Calculations on RhSrZn in Imma, orthorhombic with MS-B86bl yield a calculated band-gap energy of 0.00 eV. With PET-OMat-S (machine-learned potential), we obtain for Hf2ZrNi4Sb4 in I-42m a shear modulus (VRH average) of 56.63 GPa, an aggregate Young's modulus Y (VRH) of 144.0 GPa, an elastic stiffness c11 of 191.0 GPa, an elastic stiffness c12 of 60.33 GPa, an elastic stiffness c13 of 63.59 GPa and an elastic stiffness c33 of 188.5 GPa. Calculations on AsBaCaCu2P in C2/m, monoclinic with HSE yield an average volume per atom of 21.7 Å³ per atom. With HSE, we obtain for CoMn2Pt9 in P-3m1, trigonal (remark: not the ground state) an electronic DOS in a window of about ±0.4 eV centered on the Fermi energy of 0.560 states/eV per atom, a spin polarisation of the electronic states near the Fermi level of -1.54 % and a largest atomic spin magnetic moment of 4.338 μ_B. With GGA-PBEsol, we obtain for CaSnZn in P63/mmc, hexagonal (keeping the BaZnSn lattice) (remark: doubtful) an e-ph resistivity at 300 K (I ∥ ab) of 182.9 μΩ cm, a ρ_c (phonon-limited, 300 K) of 301.5 μΩ cm, a λ_e-ph of 0.779 and an electronic mean free path ℓ at 300 K of 2.676 nm. With PET-OMat-S (machine-learned potential), we obtain for InMgZn in F-43m, cubic a formation energy per atom of -0.06 eV/atom. With HSE, we obtain for Ta3W2Cu in P4/mmm an electronic DOS in a window of about ±0.4 eV centered on the Fermi energy of 0.720 states/eV per atom. Calculations on AgAl3CuNiZr3 in P-6, hexagonal with AM05 yield a calculated band-gap energy of 0.00 eV. With HSE, we obtain for ZrCu4ZnAl2 in P4/mmm an average volume per atom of 14.4 Å³ per atom. Calculations on BeSeTe2Zn2 in P3m1, trigonal with PET-OMat-S+D3(BJ) (machine-learned potential) (remark: without LO-TO splitting) yield a top zone-centre optical mode of 522 cm-1. With GGA-PBEsol, we obtain for Cu2InNi in I-4m2, tetragonal (keeping the NiAgCu2 lattice) an electronic DOS in a window of about ±0.2 eV centered on the Fermi energy of 0.424 states/eV per atom, a mean Fermi speed of 7.057 10⁵ m/s, a largest atomic spin magnetic moment of 0.000 μ_B, a ħω_p (directional average) of 7.086 eV, a basal-plane Drude plasma energy ħω_p of 6.572 eV and a Drude plasma energy ħω_p along the c axis of 8.016 eV. Calculations on Hf2N4VZr in P-6m2, hexagonal (keeping the Hf2ZrTiN4 lattice) with GGA-PBEsol yield an electronic DOS in a window of about ±0.2 eV centered on the Fermi energy of 0.585 states/eV per atom. With GGA-PBEsol, we obtain for Br5ClGaGeRb in P1, triclinic a calculated band-gap energy of 2.00 eV. With GFN1-xTB (tight binding), we obtain for CuAgHgI4 in I-4 an electron effective mass m* of 0.30 mₑ. With HSE, we obtain for Ga6SSb3Se2 in C2/m, monoclinic a calculated band-gap energy of 0.00 eV. With PET-OMat-S (machine-learned potential), we obtain for GaLuSe2 in R-3m, rhombohedral an elastic stiffness c44 of 28.34 GPa, a Poisson's ratio ν_H in the Hill approximation of 0.235, a v_L (polycrystal) of 3.408 km/s, a polycrystalline transverse sound velocity of 2.007 km/s and a θ_D from elastic constants of 223.7 K.